First-principles data

At the r2SCAN level, Si-for-W substitution in amorphous WSi2 (sample mean, one value per site) (remark: a learned potential made the glass) shows a net Bader charge of Si of 0.00 e, a QTAIM atomic volume of Si of 13.8 Å^3, a local magnetic moment of Si of 0.0 μB and a distance between Si and the closest atom of 2.42 Å.
At the scalar-relativistic r2SCAN level, the isolated neutral Kr–Hg diatomic system (spin treatment: unrestricted, state: lowest found) (remark: spin-contaminated, so the true ground state's may differ) shows an excess of α over β electrons at an interatomic distance of 0.45 Å of 0.00.
According to ωB97X-D3(BJ), the gas-phase reaction Si(CH3)3(NHSi(CH3)3) + HOSiH2OSiH2OH → Si(CH3)3(OSiH2OSiH2OH) + Si(CH3)3(NH2) (second reactant: a molecular model of a pair of neighbouring silanols; surface modeled: silica) has an interatomic distance R(Si-O) of the newly created bond in the first product of 1.66 Å, a Mayer's bond order for the new silicon-oxygen bond in the first-listed product of 1.02, a partial charge on the reaction-site silicon of the first product (Hirshfeld) of 0.45 e, a H-N bond length in the second product (bond formed by the reaction) of 1.01 Å and a Mayer bond order of the new H-N bond in the second product of 0.95.
At the PBEsol on r2SCAN geometries level, vacancy-mediated migration of copper in RuTi (Pm-3m) (replacing ruthenium, paired with a vacancy on the Ru sublattice, rich limits from elemental solids or vacancy formation energy falling to zero, secondary compounds ignored) (remark: the same calculation in r2SCAN missed its lab check; an upper bound; diffusion in real samples may be far faster) shows an Ea for diffusion, equilibrium cv, Ru-rich of 6.64 eV and an Ea for diffusion, equilibrium cv, Ti-rich of 5.13 eV.
According to rev-vdW-DF2, CH2CO(ads) → CH2C(ads) + O(ads) on the Ni(111) surface (remark: not checked against measurements) has a reaction energy for separately adsorbed reactants and products of -0.49 eV.
At the LAK on r2SCAN geometries level, an O atom (bonded to 3 Ga; to 4 Ga without the defect; 3.32 Å from the defect) at interstitial H (charge +1; as a hydroxyl; nearest metals Ga at 2.5 Å, Ga at 2.6 Å, Ga at 2.9 Å, Ga at 3.0 Å and Ga at 3.3 Å) in amorphous-phase Ga2O3 (remark: such values missed their lab check; a learned potential made the glass) shows a ¹⁷O QCC (C_Q) of 2.65 MHz.
At the r2SCAN+rVV10 level, an unsupported 6-cation-layer ZrO2 (100) slab cleaved from the antipolar Pbca phase (10.1 × 5.3 × 5.1 Å cell setting, -3% equibiaxial strain, adsorbate-free) (remark: not checked against measurements) shows an ECoN in cation layer 1 from the surface (mean of both sides) of 5.0, an ECoN in cation layer 2 from the surface (mean of both sides) of 5.9 and an ECoN in cation layer 3 from the surface (mean of both sides) of 6.9.
At the LC-ωPBE-D3(BJ)/SMD//B3LYP-D4 with no outer waters level, the aqueous conversion of [Fe(C2H3O2)2(H2O)4]⁺ (octahedral, sextet, ligand bound by 2 carboxyl O) to [Fe(C2H3O2)2(H2O)3]⁺ (octahedral, sextet, ligand bound by 3 carboxyl O) (balanced by liquid water; ligand, in any protonation state: acetate) (remark: not checked against measurements) shows a standard free energy change ΔG° at 25 °C of -0.7 kJ/mol.
At the r2SCAN-D4//ωB97X-D3(BJ) level, the gas-phase dissociation B(allyl)Cl2 → B(allyl)Cl + Cl (remark: not checked against measurements) shows a bond cleavage energy at 0 K of 4.32 eV.
According to PBEsol, Ca,Ta-codoped polar orthorhombic ZrO2 (Pca2₁) with 3.12% Ca and 6.25% Ta on the cation sites (cell and ions relaxed to zero stress, single Zr29Ta2CaO64 SQS cell) has a direction-averaged clamped-strain static permittivity of 26.6, an εa at fixed strain (static, long axis) of 23.0, a static dielectric constant along b at fixed strain of 29.5 and a static dielectric constant along the polar c axis at fixed strain of 27.3.
At the LAK on r2SCAN geometries level, an O atom (bonded to 2 In and 2 Zn; 2.98 Å from the defect) at an O vacancy holding two H (charge +2; as one H on metal and a hydroxyl; the missing O was bonded to 2 In, 1 Ga and 1 Zn; nearest metals Ga at 1.9 Å, In at 2.2 Å, In at 2.6 Å, Zn at 2.6 Å and Zn at 3.5 Å) in a-InGaZnO4 at a low density of 4.75 g/cm³ (remark: such values missed their lab check; a learned potential made the glass) shows a ¹⁷O QCC (C_Q) of -2.00 MHz.
At the rev-vdW-DF2 level, an adlayer of atomic F on Al-terminated γ-TiAl(110) (1.37 nm² cell) (remark: the surface itself rearranges; lies above a mixture of thinner and denser layers in rev-vdW-DF2) shows a φ (coverage 15.3 nm⁻²) of 4.75 eV, a φ (coverage 17.5 nm⁻²) of 4.82 eV and a Bader net charge per adsorbed species (mean) at 17.5/nm² of -0.91 e.
According to PBEsol on HSE06 geometries, Cu on Zn's site next to a vacancy of Zn in wurtzite ZnO (P63mc) (charge -1, spin 1, about Cs symmetry, nucleus: Zn with 4 O at 1.96 to 2.01 Å, 3.28 Å from the atom with the most spin, mean of 2 alike) (remark: the isotropic part lacks core polarization) has a ⁶⁷Zn Fermi contact parameter a of -2.17 MHz and a ⁶⁷Zn anisotropic hyperfine constant b (A∥ = a + 2b) of -0.39 MHz.
According to PBEsol ΔSCF on r2SCAN+rVV10 geometries, a surface O atom (bonded to Si, and to Al of the adsorbate; 0.3 Å below the adsorbate-free surface's top heavy atom) beside the adsorbed product of the step O-AlMe2* + NH3 → O-AlMe(NH2)* + CH4 (earlier: AlMe3 monomer binds at O-H and loses Me as CH4) on OH-terminated α-cristobalite SiO2(101) bearing 4.9 single Si–OH groups per square nanometer (surface coverage 0.61 nm⁻²) (remark: its lab check passed, but had no case like this; the product may have lower forms) has an O 1s binding energy (referenced to the vacuum level of the adsorbate-free surface, calibrated to one measured line) of 536.73 eV and a ΔBE(O 1s) vs. the substrate peak of -1.21 eV.
At the HSE06+rVV10 on r2SCAN+rVV10 geometries level, one tantalum atom on free-standing monolayer 1H-WSe2 with oxygen in place of one selenium of the upper face (remark: not checked against measurements; a trap on the path costs more to leave; from below, a trap on the path costs more to leave; the highest hop lies on one face, not in the crossing; assumes that the spin changes freely) shows an Ea for penetration of the sheet from above, from the landing site of 2.45 eV and an Eb(bottom→top) through the sheet, referenced to the landing site of 0.04 eV.
At the ωB97M-V//ωB97X-D3(BJ) level, the gas-phase dissociation RuOCl3⁺ → RuCl3 + O⁺ (remark: not checked against measurements) shows a dissociation energy D_0 of 7.67 eV.
According to r2SCAN+rVV10, Ti lattice-matched in-plane to an Pd(111) substrate (2 ML) (remark: the slab's magnetism may be an artefact) has an electron work function of 4.23 eV, a minimum interatomic distance between the first monolayer and substrate Pd of 2.65 Å, an abs(ms) per atom in the topmost layer, Hirshfeld partitioning of 1.23 μB and a surface-layer d-band centre with respect to the Fermi level of 1.29 eV.
According to transition-state theory on HSE06-D3(BJ)//r2SCAN+rVV10, the reaction Al (adatom) + As (top layer) → Al (top layer) + As (adatom) (an adatom's exchange into the top layer) on clean Si(001)-2×1 terminated by a monolayer of As (2.36 nm² surface cell) (remark: not checked against measurements; a lower path may exist) has a log10[k(400 °C)/s⁻¹] of 1.1, a log10[k(600 °C)/s⁻¹] of 3.7, a log10[k(800 °C)/s⁻¹] of 5.3 and a log10[k(1000 °C)/s⁻¹] of 6.4.
According to HISS, ordinary oxygen site in the vicinity of the interface of amorphous HfO2 on amorphous InGaZn4O7 (1.8 Å into the amorphous HfO2 from interface 1, total charge +1, reaction: O-H → H on another O, sought towards the channel's middle) (remark: one path at one site in one model; not checked against measurements) has a ΔE‡ (forward) of 0.34 eV, an energy of the transition state relative to the final state of 0.41 eV and a reaction energy of -0.07 eV.
At the optB86b-vdW level, a 4-layer stack of H-MoTe2 in AbA BcB CbC BaB stacking (stacking listed bottom to top, anions in uppercase) (remark: not checked against measurements) shows an interlayer distance between the facing atomic planes of layers 1 and 2 from the bottom of 3.449 Å, an interlayer distance between the facing atomic planes of layers 2 and 3 from the bottom of 3.412 Å and an interlayer distance between the facing atomic planes of layers 3 and 4 from the bottom of 3.452 Å.
According to r2SCAN on HSE06 geometries, the (Zn_{Si} + O_{i}) complex in diamond cubic silicon (Fd-3m) (charge -1, spin 1/2, about Cs symmetry, nucleus: O with 2 Si at 1.63 Å, part of the defect, 1.63 Å from the atom with the most spin) (remark: in a test radical the isotropic part was over 25% off the all-electron value) has a ¹⁷O hyperfine coupling (Axx + Ayy + Azz)/3 of -38.1 MHz and a ¹⁷O anisotropic HFCC A_aniso (A∥ = A_iso + 2A_aniso) of -5.55 MHz.
According to LAK on r2SCAN geometries, an O atom (bonded to 3 In and 1 Ga at 2.05 to 2.42 Å) in amorphous In-Ga-Zn oxide (In:Ga:Zn = 4:1:1) (defect-free, quenched sample 3) (remark: such values missed their lab check; a learned potential made the glass) has a ¹⁷O QCC (C_Q) of -2.44 MHz.
According to optB88-vdW//rev-vdW-DF2, Ru(10-15) with adsorbed BH3 (remark: the same calculation in rev-vdW-DF2 missed its lab check) has an adsorption energy E_ads (negative = bound) of -2.63 eV.
According to harmonic transition-state theory on optB88-vdW//rev-vdW-DF2, the reaction CoO(Cp)* → Co(Cp)* + O* on Co(0001) (remark: the same calculation in rev-vdW-DF2 missed its lab check on barriers; the barrier may be too low, as DFT didn't follow the whole path; the barrier may be far too high, as the path may not begin at the reactant's lowest pose) has a log₁₀ of the forward rate constant kf (s⁻¹) at 200 °C of 4.5, a log₁₀ of the forward rate constant kf (s⁻¹) at 300 °C of 5.9, a log₁₀ of the forward rate constant kf (s⁻¹) at 400 °C of 6.8 and a log10 kb (s⁻¹ per site, unit coverages) at 300 °C of 5.4.